[DFT-PBEsol] TiMo2C2 (P-3m1, #164): logarithmic mean energy of the phonons that couple = 32.8 meV, London penetration depth without defects = 50 nm, coherence length without defects = 1226 nm, product of λ and the phonons' mean square energy = 859 meV²
[DFT-r2SCAN] BaCu2Ga (R-3m): density = 6.17 g/cm³, energy above competing phases = 5 meV/atom, cohesive energy = 3.42 eV/atom, states at Fermi level = 0.45 per eV per atom
[r2SCAN+rVV10] KPb2BiTe (R3m): formation energy = -0.4 eV per atom
[DFT-r2SCAN] Zr5C3S (P63mc): volume = 16 Å³ per atom
[DFT-r2SCAN] CaY2Co2 (P-6m2, #187): magnetic moment = 0.0 μB per atom
[DFT-HSE06] LiSrF3 (Pm-3m, #221): calculated least direct gap = 9.55 eV
[G₀W₀@r2SCAN (with r2SCAN's spin-orbit coupling added)] Na2HgSnS4 (I-4, #82): calculated least direct gap by G0W0 with spin-orbit coupling = 3.03 eV, calculated excess of the least direct gap over the band gap by G0W0 with spin-orbit coupling = 0.00 eV
[Boltzmann equation in PET-OMAD (on a structure that the potential relaxed and DFT didn't)] ordered SrBeAs0.5P1.5 (Imm2, #44), temperature: 300: mean lattice thermal conductivity at 300 K by the Boltzmann equation in a learned potential = 5.80 W/(m K), lattice thermal conductivity in its best direction at 300 K by the Boltzmann equation in a learned potential = 8.30 W/(m K), lattice thermal conductivity in its worst direction at 300 K by the Boltzmann equation in a learned potential = 2.60 W/(m K), ratio of the best direction's lattice thermal conductivity to the worst's at 300 K by the Boltzmann equation in a learned potential = 3.17, mean lattice thermal conductivity with one isotope of each element at 300 K by the Boltzmann equation in a learned potential = 5.80 W/(m K), mean width of the phonons, as a share of their frequency, at 300 K by the Boltzmann equation in a learned potential = 1.5 %
[DD-r2SCANH with spin-orbit coupling] SrSnSe2 (C2/c, #15): calculated band gap = 1.3 eV
[DFT-r2SCAN] Li2CdS2 (P-3m1, #164): calculated least direct gap = 3.26 eV
[DFT-r2SCAN] Li4ZrPt3Au2 (P4/mmm, #123): formation energy = -0.7 eV per atom
[DFT-HSE06] ScGeS3 (P-31m, #162): calculated least direct gap = 1.76 eV